Calculated properties

We ran PET-OMat-S+D3(BJ) (machine-learned potential) on Sc3In2N5 in C2/m (remark: without LO-TO splitting) and found that its highest optical phonon frequency at Γ is 587 cm⁻¹.

When orthorhombic VMnB₂ in Amm2 is calculated with MACE-MPA-0 (machine-learned potential) (remark: without LO-TO splitting), the highest optical phonon frequency at Γ is 704 cm⁻¹.

We ran DFT (PBEsol) on tetragonal IrCuAl₄ in I422 (remark: without LO-TO splitting) and found that its highest optical phonon frequency at Γ is 347 cm⁻¹.

When monoclinic Mg₄Zn₃O₇ in C2/m is calculated with DFT (PBE) (remark: without LO-TO splitting), the highest optical phonon frequency at Γ is 544 cm⁻¹.

When rhombohedral CoAuIn₂Al₂ in R3̄m is calculated with DFT (PBE) (remark: without LO-TO splitting), the highest optical phonon frequency at Γ is 337 cm⁻¹.

When orthorhombic TiGaSb in Fdd2 is calculated with PET-OMat-S (machine-learned potential) (remark: without LO-TO splitting), the highest optical phonon frequency at Γ is 256 cm⁻¹.

When NiCu2Al3 in P-3m1 is calculated with DFT (PBEsol) (remark: without LO-TO splitting), the highest optical phonon frequency at Γ is 335 cm⁻¹.

We ran MACE-MPA-0 (machine-learned potential) on orthorhombic Mn₃Pd₂Au in Cmmm (remark: doubtful: it relaxed to a cell whose proportions differ from the given one's by over 8%; without LO-TO splitting) and found that its highest optical phonon frequency at Γ is 209 cm⁻¹.